In$_2$Y$_5$O [Pnma, no. 62]
functional: r2SCAN+rVV10
remark: the magnetic order is undecided
net magnetic moment μ: 0.12 μB/atom

CaNiIr [Imma]
functional: r2SCAN
remark: the magnetic order is undecided
net magnetic moment μ: 0.08 μB/atom

Ni16Sn15WO48 [R3]
functional: r2SCAN+U
net magnetic moment μ: 0.00 μB/atom

Zr3TlC2 [P63/mmc]
functional: r2SCAN
net magnetic moment μ: 0.00 μB/atom

Ta8Mg15PbN24 [P1, #1]
functional: r2SCANh
net magnetic moment μ: 0.00 μB/atom

Co16PtSi15 [Fm-3m]
functional: r2SCAN
net magnetic moment μ: 0.41 μB/atom

VSn$_4$Cd$_3$Ag$_8$Se$_{12}$S$_4$ [Cm, no. 8]
functional: r2SCAN+rVV10
remark: the magnetic order is undecided
net magnetic moment μ: 0.00 μB/atom

ULaO$_4$ [I4$_1$/amd, no. 141]
functional: r2SCAN
net magnetic moment μ: 0.17 μB/atom

Pr$_3$GeCl$_3$ [I4$_1$32, no. 214]
functional: r2SCAN+rVV10
remark: 4f moments left out
net magnetic moment μ: 0.00 μB/atom

CrPdTe$_4$ [P2/m, no. 10]
functional: r2SCAN+rVV10
net magnetic moment μ: 0.00 μB/atom

germanium(IV) sulfide (GeS$_2$) [P6$_3$mc, no. 186]
functional: vdW-DF-cx
net magnetic moment μ: 0.00 μB/atom

K$_3$Sb$_2$Cl$_9$ [Pnma, no. 62]
functional: r2SCAN+rVV10
net magnetic moment μ: 0.00 μB/atom

TiFe$_3$Bi$_3$SrO$_{12}$ [R3, no. 146]
functional: r2SCAN+U
net magnetic moment μ: 0.00 μB/atom

V$_{15}$SbP$_{64}$ [C2, no. 5]
functional: r2SCAN
net magnetic moment μ: 0.00 μB/atom

VMg$_4$O$_5$ [R$\bar{3}$m, no. 166]
functional: r2SCAN+rVV10
net magnetic moment μ: 0.00 μB/atom

RuHfGe$_2$ [Pbam, no. 55]
functional: r2SCAN
net magnetic moment μ: 0.00 μB/atom

Pd2NdAs2 [I4/mmm, #139]
functional: r2SCAN
remark: 4f moments left out
net magnetic moment μ: 0.00 μB/atom

PtPd$_3$Se$_4$ [P4$_2$/m, no. 84]
functional: r2SCAN
net magnetic moment μ: 0.00 μB/atom

Al$_7$Ga$_{24}$ScN$_{32}$ [P1, no. 1]
functional: r2SCANh
net magnetic moment μ: 0.00 μB/atom

ZnSrGe$_2$ [Cmcm, no. 63]
functional: r2SCAN+rVV10
net magnetic moment μ: 0.00 μB/atom

Ba$_2$Sb$_2$S$_5$ [Pca2$_1$, no. 29]
functional: r2SCAN+rVV10
net magnetic moment μ: 0.00 μB/atom

La$_5$B$_2$N$_6$ [C2/m, no. 12]
functional: r2SCAN
net magnetic moment μ: 0.00 μB/atom

YO(NO3) [Pcca]
functional: r2SCAN+D4
net magnetic moment μ: 0.00 μB/atom

VSe$_5$ [Cmcm, no. 63]
functional: r2SCAN+D4
net magnetic moment μ: 0.00 μB/atom

ScSe$_3$ [P2$_1$/m, no. 11]
functional: optB86b-vdW
net magnetic moment μ: 0.00 μB/atom

MnAcO$_3$ [Pm$\bar{3}$m, no. 221]
functional: r2SCAN+rVV10
net magnetic moment μ: 0.80 μB/atom

Fe2WO6 [Pbcn]
functional: r2SCAN+U
net magnetic moment μ: 0.00 μB/atom

Mg23Zn8FeTe32 [P-42m]
functional: r2SCAN+rVV10
remark: the magnetic order is undecided
net magnetic moment μ: 0.06 μB/atom

HgRb$_2$GeTe$_4$ [I$\bar{4}$2m, no. 121]
functional: r2SCAN+rVV10
net magnetic moment μ: 0.00 μB/atom

MgB$_2$C$_2$ [Pnnm, no. 58]
functional: r2SCAN
net magnetic moment μ: 0.00 μB/atom

AlAu$_6$Mg$_8$ [Pm$\bar{3}$m, no. 221]
functional: r2SCAN
net magnetic moment μ: 0.00 μB/atom

ZrOSe [P2$_1$3, no. 198]
functional: r2SCAN
net magnetic moment μ: 0.00 μB/atom